amorphous silicon yttrium magnesium oxide (Y/(Si+Y+Mg) = 0.38, Mg/(Si+Y+Mg) = 0.15) by r2SCAN meta-GGA (remark: a learned potential made the glass) → formation energy -3.273 eV/atom